DFT results

[PET-OMat-S+D3(BJ) (machine-learned potential)] ordered Sc0.8In0.2N (C2/m, no. 12), -1.6% [001] uniaxial strain: energy relative to the unstrained cell = 3.135 meV/atom, uniaxial stress, positive in tension = -5.472 GPa